Task: estimate the r2SCAN on r2SCAN+rVV10 geometries result for a Br atom (bonded to Si of the surface) of reacted HBr (split into Br (on Si) and H (on Ge)) on clean Si0.5Ge0.5(100)-p(2×2) with buckled dimers (coverage 0.82 per nm²) (remark: one random arrangement of the alloy; other products may be lower).
Answer: net Bader charge of the bromine atom in the ground state -0.68 e, net Bader charge of the core-ionized bromine atom, core-hole charge included 0.02 e and gain in QTAIM electron population of the adsorbate due to the core hole (exaggerates the charge transfer) 0.30